DFT results

Crystal; Symmetry; Functional; Remark; Energy of mixing from MgCu2SiS2Se2 and MgCu2SiS2Te2 in the Fmm2 structure [meV/atom]
Cu2MgS2SeSiTe; Cm; DFT (LDA); doubtful: it includes the strain energy of another functional's geometry; 3.939